DFT results

Cl trapped at a vacancy of Si in Pd2Si in P-62m (the lowest of the inequivalent Si sites) was studied in RPBE on rescaled r²SCAN geometries (remark: not checked against measurements), where its base-10 logarithm of the number of vacancies per host atom needed to bind half of the chlorine atoms at 100 °C equals -28.1, its base-10 logarithm of the number of vacancies per host atom needed to bind half of the chlorine atoms at 400 °C equals -15.8 and its base-10 logarithm of the number of vacancies per host atom needed to bind half of the chlorine atoms at 800 °C equals -10.1.